DFT results

Calculations on interstitial O in amorphous InGaZnO4 of low density (4.75 g/cm³) (at a site where it rests at charge 0 as a peroxide ion, with O bonded to Ga at 1.84 Å, and O bonded to Zn at 1.90 Å, In at 2.18 Å) with r2SCAN (remark: a learned potential made the glass; not checked against measurements, and a related check on crystals missed; the RPA puts such levels lower in energy; one site in one model) yield a (0/2-) transition level below the conduction band of 0.84 eV.